DFT results

Fe6NO (R-3) | PBEsol | polycrystalline transverse sound velocity: 3.371 km/s | θ_D from elastic constants: 523.7 K
TiPt3Au2 (Cmmm) | HISS | computed band gap: 0.00 eV
ZnHg2Te3 (Cmc21) | PBEsol | formation enthalpy: -0.22 eV per atom
Ba2SrCl6 (P-62m) | HSE06 | computed band gap: 5.74 eV
C14H8Se2 (No. 61), under an applied pressure of 2 GPa | r2SCAN+D3(BJ) | computed band gap: 2.42 eV
C9H3I2NO2S (No. 15) | r2SCAN+D3(BJ) | cell volume per atom: 15.0 Å³/atom
Pt2Ni2AgRu3 (No. 107), using the Pt2Ni2CuRu3 cell parameters | MS0 | DOS within ~0.2 eV of E_F: 1.242 states/eV per atom
AlInS2 (R-3m) | PET-MAD-S 1.6 (machine-learned potential) | single-crystal elastic constant C44: 18.19 GPa | polycrystalline Poisson's ratio ν (Hill average): 0.306 | aggregate compressional wave velocity V_P: 4.971 km/s | polycrystalline transverse sound velocity: 2.627 km/s | θ_D from elastic constants: 320.8 K
In4Ga2P3As3 (No. 115) | PET-MAD-S 1.6 (machine-learned potential) | lowest q = 0 optical phonon frequency ν_opt (minus sign if imaginary): 43.76 1/cm
Sr2ZnPBi (No. 36), under an applied pressure of 4 GPa | r²SCAN | strong-absorption onset (α = 10 μm⁻¹): 1.824 eV | reflectance at 589 nm: 37.83 % | index of refraction at 589 nm: 4.021 | Im(ñ) at 589 nm: 0.815 | index of refraction at 193 nm: 1.305 | Im(ñ) at 193 nm: 1.840
Nb3Mo13 (No. 38), under an applied pressure of 20 GPa | HISS | computed band gap: 0.00 eV
CaTiCl5 (C2/c) | HSE06 | computed band gap: 2.80 eV